With HSE12, we obtain for CuAg (Fd-3m) a theoretical band gap of 0.00 eV.
With PET-OMAD-S (machine-learned potential), we obtain for ZnScS2 (R-3m) a Voigt–Reuss–Hill shear modulus of 42.25 GPa, a VRH Young's modulus of 106.8 GPa, a C11 of 131.3 GPa, a C12 of 48.71 GPa, a C13 of 42.50 GPa and a C33 of 150.9 GPa.